DFT results

rev-vdW-DF2 gives AlH2Cl* → AlHCl* + H* on Al/Cu-terminated θ-CuAl2(101) (remark: this method missed its lab check) an activation barrier from the adsorbed reactant of 0.16 eV and an energy of the transition state relative to the gas-phase reactant of -1.35 eV. PBEsol predicts that randomly placed Cl atoms on W sites in W (Im-3m) (12.0 per 100 lattice sites) (remark: the lattice partly rebuilt itself on relaxing) has a density of 17.6 g/cm³ and a volume change from the perfect crystal with as many sites (uncertain by 0.5 points or more) of 1.0 %. r²SCAN on r²SCAN+rVV10 geometries gives a surface Rh atom (bonded to 9 Rh, and to In of the adsorbate; 0.1 Å below the adsorbate-free surface's top heavy atom; one of 3 alike) beside intact adsorbed InCl3 on bare Rh(111) (coverage 1.01 per nm²) (remark: at best metastable, as a reacted form is lower) a Bader charge of Rh (ground state) of -0.10 e and a Bader charge of Rh (with the core hole, counting its charge) of -0.20 e. r²SCAN+rVV10 gives the band of the S-H stretch of weakly hydrogen-bonded SH bonded to Zn (one mode per cell) on H2S-covered zinc-blende ZnS(110) (one molecule per topmost Zn, degree of dissociation into SH and H equal to 1/3) (1.2 nm² supercell) (remark: rough for a hydrogen-bonded group) an anharmonic wavenumber (Morse estimate) of 2441 cm-1. r²SCAN with HSE06 band edges gives Co on Y's site in YAG (Y3Al5O12) (Ia-3d) (in the growth that favours it most, with chemical potentials relative to the elements of -1.77 eV for Co and -8.43 eV for Y) (remark: not checked against measurements) a formation energy with Fermi level at valence band top (charge +2) of 0.65 eV, a formation energy with Fermi level at valence band top (charge +1) of 1.22 eV, a formation energy with Fermi level at valence band top (charge 0) of 2.14 eV, a formation energy with Fermi level at valence band top (charge -1) of 4.36 eV, a formation energy with Fermi level at valence band top (charge -2) of 10.05 eV and a formation energy with Fermi level in mid gap of 1.24 eV. optB88-vdW//rev-vdW-DF2 predicts that the reaction Ti(N(CH3)2)4* + H* → Ti(N(CH3)2)3* + HN(CH3)2* on Si-terminated C54-TiSi2(111) precovered with 13.2 H per nm² (1.82 nm² cell) (remark: the same calculation in rev-vdW-DF2 missed its lab check on clean surfaces' barriers; the layer has a lower arrangement that the search missed; the surface itself rearranges; the layer rearranges into a lower form than its reference; the search may have missed a lower arrangement of the layer; may include a further rebuilding of the surface; the clean surface was searched harder than the layer; the clean surface's cell may differ in width; the clean surface's value is doubtful) has an energy of the transition state less that on the clean surface, both relative to the gas of 0.90 eV. optB88-vdW//rev-vdW-DF2 predicts that the reaction Al(Me-amd)I* → Al(Me-amd)* + I* on Al/Cu-terminated η2-CuAl(001) (axes b < c < a) (Me-amd: N,N'-dimethylacetamidinate) (remark: this method puts whole depositions too far uphill) has a reaction energy (each species adsorbed separately) of 0.59 eV. r²SCAN+rVV10 predicts that an S atom (bonded to O of the surface) of adsorbed atomic S on amorphous HfO2 with 6.7 OH per nm² (coverage 0.84 per nm²) (remark: one small patch, and a learned potential made the glass; a bond of the surface opens) has a bond length S-O (to the surface) of 1.74 Å and a height above the adsorbate-free surface's top heavy atom of -0.8 Å. ωB97M-V//r²SCAN+rVV10 gives NH2 on chlorinated α-Al2O3(0001) (terminal Cl: 5.1 nm⁻², bridging OH: 5.1 nm⁻²) (non-dissociative adsorption, θ = 0.73 nm⁻²) (remark: not checked against measurements; at best metastable, as a reacted form is lower in r2SCAN+rVV10) an adsorption energy (negative if bound) of -1.08 eV. PBEsol on HSE06 geometries predicts that Hf on Al's site next to a vacancy of Al in wurtzite AlN (P63mc) (charge +1, spin 3/2, about Cs symmetry, nucleus: Al with 4 N at 1.87 to 1.88 Å, 1.88 Å from the atom with the most spin, mean of 2 alike) (remark: the ground state is unsure; the isotropic part lacks core polarization) has an isotropic ²⁷Al hyperfine coupling a of -8.43 MHz and an axial ²⁷Al hyperfine coupling b (A∥ = a + 2b) of 0.34 MHz. HSE06 gives an N vacancy near the SiO2/Al0.25Ga0.75N interface, polar faces of Al0.25Ga0.75N (d = 3.2 Å from interface 2 into Al0.25Ga0.75N, (000-1) N-face of Al0.25Ga0.75N abutting SiO2, NN: 2 Al + 2 Ga) (remark: one site in one model; shallow levels aren't counted; includes a wider rearrangement of the stack) a stable charge with the Fermi level at the VBM of Al0.25Ga0.75N of 3 e and a stable charge with the Fermi level at the CBM of Al0.25Ga0.75N of -1 e. HSE06 on r²SCAN geometries predicts that a Zn atom (bonded to 6 O; to 5 O without the defect; 2.33 Å from the defect) at interstitial H (charge -1; as a hydroxyl; nearest metals Zn at 2.3 Å, Zn at 2.4 Å, Zn at 2.6 Å, Ga at 2.8 Å and Ga at 3.5 Å) in a-InGaZnO (In:Ga:Zn = 1:2:1) (remark: such values missed their lab check; a learned potential made the glass; metals trap two of the electrons, and in HSE06 such forms are almost never as stable as charge +1; includes a lasting rearrangement of the glass) has a quadrupole coupling C_Q of ⁶⁷Zn of -16.7 MHz. r2SCAN gives Bi impurity in Nb4N3 (niobium nitride) (I4/mmm) (element-rich limits at μ_i = μ_i(pure element) or where a vacancy formation energy reaches zero, other compounds neglected) (remark: this method missed its lab check; this route is in doubt) an equilibrium activation energy of diffusion by Nb vacancies, from its most stable site (Nb-rich) of 4.79 eV and an equilibrium activation energy of diffusion by Nb vacancies, from its most stable site (N-rich) of 3.17 eV. PBE0-D3(BJ)//ωB97X-D3(BJ) gives the gas-phase dissociative electron attachment e⁻ + Co(CO)2(NO)(py) → Co(CO)2(py) + NO⁻ (py: pyridine) (remark: not checked against measurements) a thermochemical threshold energy at 0 K of 1.75 eV. DD-r²SCAN predicts that the O vacancy adjacent to a Ga-for-Hf substitution in HfZrO4 (hafnium zirconium oxide) (Pc) (at an O site coordinated by 2 Hf and 1 Zr (mean distance 2.11 Å), magnetic moment 1 μB in charge state -2 and 0 μB in charge state -3) (remark: it has rearranged away from the named sites; the host also self-traps holes; such values missed their lab check) has an emission width at 0 K (hole capture at charge -3) of 0.46 eV. DD-PBE0 on HSE06 geometries predicts that a Ti-for-Zr substitution adjacent to a N-for-O substitution in monoclinic ZrO2 (P21/c) (charge +2, spin 1/2, on the O site with 3 Zr at a mean 2.09 Å, about C1 symmetry, nucleus: Ti with 6 O at 1.92 to 2.28 Å and 1 N at 2.02 Å, part of the defect, 2.02 Å from the atom with the most spin) (remark: transition-metal guests' couplings missed their lab check; the orbital term is left out, and may be large) has an axial ⁴⁷Ti hyperfine coupling b (A∥ = a + 2b) of -0.46 MHz. r2SCAN gives Be interstitial migration in rhombohedral LaAlO3 (path: the lowest for long-range travel, charge +2) (remark: rough, as the host's stress is far from linear; a rival form or path lies close; not checked against measurements) a migration barrier at a hydrostatic volume change of -1.5% of 1.149 eV, a migration barrier at a hydrostatic volume change of +1.5% of 1.070 eV, a migration barrier at +2% biaxial strain in the (001) plane of 0.965 eV and a migration barrier at -1% strain under uniaxial stress along [100] in the most favourable orientation of 1.168 eV. r2SCAN gives polar orthorhombic (Pca21) HfO2 with Ba on 6.25% of the cation sites and compensating vacancies on 3.12% of the O sites (uniform cation-plane-crossing switching path through Pbcm (oxygen crosses), (111) film, ε_biax = +2%, one quasirandom Hf30Ba2O62 cell) (remark: not checked against measurements) a switching barrier of 158.6 meV per formula unit, an energy of the reversed state relative to the start, with the dopants left in place of 5.4 meV per formula unit and a spontaneous polarization (half the charge switched along c) of 72.8 μC/cm². rev-vdW-DF2 predicts that the reaction Pt(CH3)2(CO)2* → Pt(CH3)(CO)2* + CH3* on Si-terminated PtSi(011) (axes b < a < c) precovered with 17.7 Pt per nm² (1.58 nm² surface supercell) has a Pt-C distance in the transition state (breaking bond) of 2.41 Å, a magnitude of the transition state's imaginary frequency (rigid slab) of 245 cm-1, a net Bader charge on the adsorbate in the transition state of -0.10 e and a zero-point correction to the forward barrier of -0.07 eV. RPBE//r²SCAN+rVV10 predicts that the etch step (*O)SiF3 + HBr(g) → *OH + SiBrF3(g) (HBr breaking the last Si-O back bond; once the site has reacted with 2 HF) on α-cristobalite SiO2(101) with 4.9 single silanols per nm² (1.63 nm² cell) (remark: not checked against measurements; a proton is already shared or passed in the adsorbed state) has an adsorption energy before reaction (negative if bound) of 0.20 eV. RPBE on r²SCAN+rVV10 geometries predicts that a shorted capacitor of polar (Pca21) Hf0.5Zr0.5O2 (001) between N-ended TiN(111) electrodes (8 cation planes thick, ordered alloy, rock-salt TiN strained to fit the film, abrupt single-domain model, polarization counted from cubic fluorite, with 1/2 O added for each outermost cation at its top interface) (remark: not checked against measurements; an electrode reconstructed; such voltages were far off in lab checks, mostly with the wrong sign) has a built-in voltage (top electron barrier minus bottom, at zero displacement field) of -0.34 V. rev-vdW-DF2 gives AlI3(a) → AlI2(a) + I(a) on the Al-terminated (100) face of NiAl (remark: it probably has a faster way to split) a Al-I distance in the transition state (breaking bond) of 3.27 Å, a magnitude of the transition state's imaginary frequency (rigid slab) of 12 cm-1, a net Bader charge on the adsorbate in the transition state of -1.46 e and a zero-point correction to the forward barrier of 0.00 eV. r²SCAN molecular dynamics gives the P recoil in GaP (gallium phosphide) (F-43m) (one 20.6 eV recoil event along [-0.08 -1 -0.75] in a 144-atom cell at 0 K, 4-fold coordinated by Ga, launched 33° from the vector to a bonded neighbour, initial line of flight passing 0.6 Å from the P atom 3.8 Å ahead) a potential energy over the perfect crystal's (at 4 fs) of 1.47 eV, a potential energy over the perfect crystal's (at 5.03 fs) of 2.38 eV, a potential energy over the perfect crystal's (at 8.32 fs) of 6.28 eV, a potential energy over the perfect crystal's (at 12.14 fs) of 8.50 eV, a potential energy over the perfect crystal's (at 17.69 fs) of 5.57 eV and a potential energy over the perfect crystal's (at 26.01 fs) of 7.62 eV. rev-vdW-DF2//r²SCAN+rVV10 gives the reaction O(g) → O(surface) on O/4H-SiC(11-20) at 7.5 O per nm², starting from the bare surface (surface unit cell of 1.07 nm²) (remark: r2SCAN+rVV10 missed its lab check on metals; a rebuilt layer, which a real surface needn't reach) a mean reaction energy (from zero up to this coverage) of -7.36 eV.